First-principles data

At the r2SCAN level, an additional lithium atom in the amorphous Ti38B25N37 matrix (geometry-optimized from the largest cavities, site average) (remark: a learned potential made the glass) shows a Bader charge of Li at the transition state of the easiest hop of 0.86 e, a Bader volume of Li at the saddle point of the lowest-barrier hop of 3.0 Å³, an atomic magnetic moment of Li at the saddle of the minimum-barrier hop of 0 μ_B and a d_min(Li–X), X = any atom, at the lowest-energy-barrier saddle point of 1.92 Å.